Calculated properties

Within DFT-PBEsol, fcc Cu Σ5 (001) twist grain boundary containing Ti (0.64 nm² per solute atom) (remark: the same calculation in r2SCAN missed its lab check) is found to have a solute segregation energy to the lowest-energy site from a substitutional site in bulk Cu (negative if bound) of -0.29 eV.